* molybdenum (Mo) (space group Im-3m), substitutional Al-P pair (both on Mo sites), supercell with 108 lattice sites: PBEsol on rescaled r²SCAN geometries (remark: not checked against measurements; may not be converged with the k-mesh; only an order of magnitude, with no vibrational entropy) base-10 logarithm of the mass-action constant for pair formation at 100 °C (dilute solution, concentrations per host atom) 1.8, base-10 logarithm of the mass-action constant for pair formation at 400 °C (dilute solution, concentrations per host atom) 1.6